formula & space group & theory & result \\
\hline
YScAu$_{2}$Si$_{2}$ (yttrium scandium gold silicide) & P3m1 & r2SCAN meta-GGA & shear modulus 56.8 GPa; Young's modulus 146 GPa; Poisson ratio 0.29; density 8.49 g/cm³; hydrostatic bulk modulus 107 GPa; universal anisotropy index 0.41 \\
Sr$_{2}$MgAl intermetallic & P4/mmm & r2SCAN meta-GGA & reflectance (450 nm) 58 %; reflectance (550 nm) 61 %; reflectance (633 nm) 61 %; reflectance (650 nm) 60 % \\
RbPaV2O7 & P4/mmm & HSE06 hybrid DFT & theoretical least direct gap 2.15 eV; theoretical band gap with spin-orbit coupling 2.05 eV \\
Sc$_{5}$Mg$_{3}$ intermetallic & P4/mmm & r2SCAN meta-GGA & mean Bader basin volume (Sc) 20.2 Å³; mean Bader basin volume (Mg) 27.6 Å³ \\